- monoclinic WMo5 intermetallic in P2/m, (100) surface, 8.1-Å-thick slab: DFT-PBEsol density of electronic states g(E) within roughly 0.2 eV on either side of the Fermi level 0.752 states/eV per atom
- ZrGa3 in I4/mmm, (100) surface, 7.8 Å film: DFT-PBE density of electronic states g(E) within roughly 0.2 eV on either side of the Fermi level 0.682 states/eV per atom
- fluorite-type AuGa2, (111) surface, 14.3-Å-thick slab: PBE+D3(BJ) density of electronic states g(E) within roughly 0.2 eV on either side of the Fermi level 0.393 states/eV per atom
- cubic CrCo2Al intermetallic in Fm-3m, (110) surface, 6.0-Å-thick slab: DFT-PBEsol (remark: doubtful) density of electronic states g(E) within roughly 0.2 eV on either side of the Fermi level 1.123 states/eV per atom, spin polarization near EF 31.61 %, maximum local spin moment 1.990 Bohr magnetons
- Hf2Zr4C3N3 in C2/m, (100) surface, 9.8 Å film: DFT-PBE density of electronic states g(E) within roughly 0.2 eV on either side of the Fermi level 0.427 states/eV per atom
- PtAl intermetallic, thin (001)-oriented layer, around 7 angstroms thick, outermost aluminum swapped out for germanium: DFT (r2SCAN) density of electronic states g(E) within roughly 0.2 eV on either side of the Fermi level 0.345 states/eV per atom
- NiCuSb2 in P-3m1, (10-10) surface, 7.0 Å film: DFT (r2SCAN) density of electronic states g(E) within roughly 0.2 eV on either side of the Fermi level 0.543 states/eV per atom
- monoclinic TiZnTe4 (titanium zinc telluride) in P2/m: DFT-PBEsol density of electronic states g(E) within roughly 0.2 eV on either side of the Fermi level 0.433 states/eV per atom
- orthorhombic Rh3Te2 (rhodium telluride) in Cmcm, (100) surface, 7.4-Å-thick slab: DFT-PBEsol density of electronic states g(E) within roughly 0.2 eV on either side of the Fermi level 0.531 states/eV per atom
- cubic Fe in Fm-3m, (110) surface, 8.4-Å-thick slab: DFT-PBEsol (remark: doubtful) density of electronic states g(E) within roughly 0.2 eV on either side of the Fermi level 2.008 states/eV per atom
- Cu in Fm-3m, (110) surface, 7.6 Å film: PBEsol+D3(BJ) density of electronic states g(E) within roughly 0.2 eV on either side of the Fermi level 0.331 states/eV per atom
- tetragonal GaLi2PTe in P4/mmm, (110) surface, 7.6-Å-thick slab: r²SCAN+D3(BJ) (remark: doubtful) density of electronic states g(E) within roughly 0.2 eV on either side of the Fermi level 0.310 states/eV per atom
- L10 CuNi, (101) surface, 12.0-Å-thick slab: DFT-PBE (remark: doubtful) density of electronic states g(E) within roughly 0.2 eV on either side of the Fermi level 1.258 states/eV per atom
- Ti2HgSn in Pmmm: revPBE density of electronic states g(E) within roughly 0.2 eV on either side of the Fermi level 0.792 states/eV per atom, avg. Fermi velocity vF 2.891 10⁵ m/s
- W5Mo in Cmmm, (010) surface, 9.0 Å film: rSCAN density of electronic states g(E) within roughly 0.2 eV on either side of the Fermi level 0.638 states/eV per atom
- tetragonal LaPdGa3 intermetallic in I-4m2, (100) surface, 8.5-Å-thick slab: DFT-PBE density of electronic states g(E) within roughly 0.2 eV on either side of the Fermi level 0.393 states/eV per atom
- tetragonal CN4Nb5 in I4/m, (110) surface, 14.8-Å-thick slab: DFT (r2SCAN) density of electronic states g(E) within roughly 0.2 eV on either side of the Fermi level 0.375 states/eV per atom
- monoclinic BrC2IY2 in Cm: DFT (LDA) density of electronic states g(E) within roughly 0.2 eV on either side of the Fermi level 0.281 states/eV per atom
- tetragonal LaAlGe (lanthanum aluminum germanide) in I4_1md, (110) surface, 7.6-Å-thick slab: DFT (r2SCAN) density of electronic states g(E) within roughly 0.2 eV on either side of the Fermi level 0.466 states/eV per atom
- monoclinic W4Mo intermetallic in C2/m: DFT-PBEsol density of electronic states g(E) within roughly 0.2 eV on either side of the Fermi level 0.488 states/eV per atom
- ZnAl in R-3m, (11-20) surface, 7.2 Å film: WC (remark: doubtful: the k-mesh, or the interpolation on it, may be too coarse) density of electronic states g(E) within roughly 0.2 eV on either side of the Fermi level 0.401 states/eV per atom
- monoclinic TiMoAl6 intermetallic in C2/m, (010) surface, 7.6-Å-thick slab: DFT-PBE density of electronic states g(E) within roughly 0.2 eV on either side of the Fermi level 0.658 states/eV per atom
- PtCu intermetallic, thin (11-20)-oriented layer, ~10 Å thick ({110} of the parent cubic lattice), outermost Cu replaced by Ni: AM05 density of electronic states g(E) within roughly 0.2 eV on either side of the Fermi level 0.962 states/eV per atom, spin polarization near EF -36.30 %, maximum local spin moment 0.720 Bohr magnetons
- GeIn2Te4 in R3m, sheet, 2 layers: DFT (LDA) density of electronic states g(E) within roughly 0.2 eV on either side of the Fermi level 0.245 states/eV per atom